DFT results

formula	space group	case	method	result
tetragonal intermetallic Sr2LaPt(001) surface	P4/nmm	Sr termination above Sr and Pt	r²SCAN	outer atoms move out from slab middle (Sr) -0.11 Å
orthorhombic intermetallic TbZn3(101) surface	Pnma	Zn termination above Tb	r²SCAN	outer atoms move out from slab middle (Zn) -0.20 Å
tetragonal strontium chromium fluoride SrCrF4(100) surface	I4/mcm	2 F termination above SrCr	r²SCAN+U	outer atoms move out from slab middle (F) -0.11 Å
trigonal magnesium zinc nitride MgZn2N2(0001) surface	P-3m1	Zn termination above N	r²SCAN	outer atoms move out from slab middle (Zn) -0.06 Å
orthorhombic yttrium cobalt silicide Y2Co3Si5(010) surface	Ibam	Si termination above YCo	r²SCAN	outer atoms move out from slab middle (Si) -0.43 Å
tetragonal intermetallic SrAu2Ga2(100) surface	P4/nmm	SrAu2Ga2 termination above SrAu2Ga2	r²SCAN	outer atoms move out from slab middle (Sr) -0.08 Å; outer atoms move out from slab middle (Au) -0.13 Å
monoclinic copper hydroxyfluoride(010) surface	P21/c	OH termination above CuF	r²SCAN+rVV10	outer atoms move out from slab middle (H) -0.06 Å; outer atoms move out from slab middle (O) -0.07 Å
hexagonal Mn6Ge2B(10-10) surface	P-62m	Mn termination above Ge	r²SCAN	outer atoms move out from slab middle (Mn) -0.04 Å
orthorhombic barium tin sulfide BaSnS3(001) surface	Pnma	a half layer of S termination above Sn, S, Ba, S, S, Ba, S, Sn and 2 S	r²SCAN+rVV10	outer atoms move out from slab middle (S) -0.04 Å
rhombohedral copper chromium tantalum sulfide Cu2Cr3TaS8(10-11) surface	R-3m	a half layer of Cr termination above Cu	r²SCAN	outer atoms move out from slab middle (Cr) -0.37 Å
IrSb2	P21/c	(001) surface, ending in Sb over Sb and Ir	r²SCAN	outer atoms move out from slab middle (Sb) -0.26 Å
hexagonal molybdenum selenide Mo9Se11(10-11) surface	P63/m	Se (out of MoSe) termination above Se, Mo (out of MoSe) and 2 Se	r²SCAN	outer atoms move out from slab middle (Se) 0.01 Å